Simulation summary

orthorhombic AgGe3Te4 (space group Imm2); r2SCAN+rVV10; R at λ = 450 nm: 67 %; R at λ = 550 nm: 70 %; R at λ = 633 nm: 70 %; R at λ = 650 nm: 69 %
monoclinic V11CrB8 (space group P2/m); DFT (r2SCAN); V 3d partial density of states at the Fermi level per eV per V atom: 0.35; Cr 3d partial density of states at the Fermi level per eV per Cr atom: 0.37; B 2p partial density of states at the Fermi level per eV per B atom: 0.044
tetragonal YNi2GaSi (space group P4/nmm); DFT (r2SCAN); distance between the nearest nickel and silicon atoms: 2.25 Å; distance between the nearest nickel and gallium atoms: 2.42 Å; distance between the nearest yttrium and nickel atoms: 3.01 Å
Ho2Au2In (space group P4/mbm); DFT (r2SCAN); imaginary part of the dielectric constant due to interband transitions at 3 eV: 13; imaginary part of the dielectric constant due to interband transitions at 5 eV: 5.2
triclinic Ag3(AsO4)2 (space group P1); DFT (r2SCAN); enthalpy of formation: -0.7 eV atom⁻¹
tetragonal CuMg2F6 (space group P42/mnm); r2SCAN+U; energy above hull (E_hull): 16 meV atom⁻¹; D_calc: 3.81 g cm⁻³
Cs2K(CO3)2 (space group C2/m); hybrid DFT (HSE06); calculated smallest valence-to-conduction band separation at the same k-point: 0.12 eV
orthorhombic CsLiCu2Cl4 (space group I222); r2SCAN+rVV10; mean atoms-in-molecules (AIM) charge on Cs: 0.86 e; mean atoms-in-molecules (AIM) charge on Li: 0.90 e; mean atoms-in-molecules (AIM) charge on Cu: 0.54 e; mean atoms-in-molecules (AIM) charge on Cl: -0.71 e
CoCrO4H2 (space group P-3m1); r2SCAN+U; enthalpy of formation: -1.5 eV atom⁻¹
tetragonal CaAg5F8 (space group I-4); DFT (r2SCAN); average electron effective mass: 10.00 m_e
K4Na2Fe(HF2)3F6 (space group P2); r2SCAN+U; hole effective mass along the a axis: 4.8 m_e; hole effective mass along the b axis: 11 m_e
orthorhombic Mg6Ga5Sn (space group Cmmm); DFT (r2SCAN); DOS at E_F with SOC: 0.33 per eV per atom
orthorhombic AgRhO3 (space group Pmma); DFT (r2SCAN); largest on-site spin moment (sphere-integrated): 0.29 Bohr magnetons
rhombohedral ScTa2Mn9 (space group R-3m); DFT (r2SCAN); Sc 3d partial density of states at the Fermi level per eV per Sc atom: 0.55; Ta 5d partial density of states at the Fermi level per eV per Ta atom: 0.74; Mn 3d partial density of states at the Fermi level per eV per Mn atom: 0.50
Ti5Fe4Ag (space group P4/mmm); DFT (r2SCAN); Ti 3d partial density of states at the Fermi level per eV per Ti atom: 0.49; Fe 3d partial density of states at the Fermi level per eV per Fe atom: 0.41; Ag 4d partial density of states at the Fermi level per eV per Ag atom: 0.063
tetragonal CaCl2; r2SCAN+rVV10; m_e* in the ab plane: 1.3 m_e; electron effective mass along [001]: 0.64 m_e